formula & functional & net charge of the adsorbed species by Bader analysis [e] & change in work function due to adsorption of one adsorbate per 1.35 nm² [eV] & highest-frequency harmonic mode of the adsorbate [1/cm] \\
\hline
Si(ads) on Ru(10$\bar{1}$5) & rev-vdW-DF2 & 0.29 & 0.04 & 294 \\